Computed values

DFT-r2SCAN gives AgGaBr2I2 (P1) a mean atomic volume of 37.7 Å³ per atom.

DFT-HSE06 predicts that cubic CoS (F-43m) has a heat of formation of 0.10 eV/atom. In experiments on CoS (P63/mmc), the formation enthalpy is -80.8 kJ/mol (298 K).

rVV10 gives SrLaCuGa (F-43m) a heat of formation of -0.29 eV/atom.

PBEsol+DMFT gives tetragonal CrO (P4₂/mmc) (remark: not the ground state) a long-time d-shell moment in the paramagnet (maximum over sites) of 3.753 μ_B and a maximum instantaneous local moment of a d shell of 3.840 μ_B.

DFT-PBEsol gives orthorhombic PtRhRuW (Pmmm) (with the lattice vectors of NbRuRhPt) an average nearest-neighbour interatomic distance of 2.708 Å and an average distance from the W site to its 12 nearest neighbors of 2.738 Å.

PET-OMat-S (machine-learned potential) predicts that tetragonal CuAg₂GeS₄ (I-4) has a mean atomic volume of 21.2 Å³ per atom.

AM05 gives rhombohedral Bi₂PdCaO₆ (R3) (remark: doubtful: it includes the strain energy of another functional's geometry) a heat of formation of -1.27 eV/atom.

PET-OMat-S+D3(BJ) (machine-learned potential) gives orthorhombic Cu₂SiS₂Te (Imm2) a mean atomic volume of 19.6 Å³ per atom.

DFT-HSE06 gives CdTlCl (P4/nmm) a mean atomic volume of 31.5 Å³ per atom.

PET-MAD-S 1.6 (machine-learned potential) gives orthorhombic SnHfO₄ (Cmmm) ((100) in-plane biaxial strain of -0.75%) a mean atomic volume of 12.2 Å³ per atom.

PET-MAD-S 1.6 (machine-learned potential) gives tetragonal ThCs₂Br₅I (I4mm) (-0.8% strain applied along the [100] axis) (remark: without LO-TO splitting) a highest-frequency Γ mode without LO–TO splitting of 181 cm⁻¹.

DFT (LDA) predicts that orthorhombic Cd₃PbSe₂Te₂ (Amm2) has a mean atomic volume of 30.7 Å³ per atom.

DFT-r2SCAN predicts that MgCdHg2S4 (Pm) has a hole eff. mass (directional harmonic avg.) of 0.376 m₀, a max. Γ phonon freq. (computed cell) of 335.4 cm⁻¹ and a MgHgS₂–CdHgS₂ mixing energy (Pmc21 endmembers as reference) of 2.007 meV per atom.

PBEsol on HSE06 bands + SOC predicts that tetragonal ordered Mg₀.₅Hg₀.₅S (P-4m2) (-3% strain applied along the [100] axis) has an electron mobility averaged over all directions at 300 K of 198.2 cm²/Vs, an electron mobility parallel to the applied stress at 300 K of 184.5 cm²/Vs and an average μ_e perpendicular to the stress direction at T = 300 K of 205.0 cm²/Vs.

HSE12s gives tetragonal Co₂YP₂ (I4/mmm) (remark: without LO-TO splitting) a highest-frequency Γ mode without LO–TO splitting of 397 cm⁻¹.

HISS+SOC gives SnGe5Si2 (Cmm2) a calculated min. direct gap of 0.793 eV.